Pb₂CeMnO₆ (No. 12); r2SCAN + spin-orbit coupling; magnetic anisotropy constant K: 0.0048 MJ/m³; magnetic anisotropy energy (MAE): 0.0041 meV per magnetic atom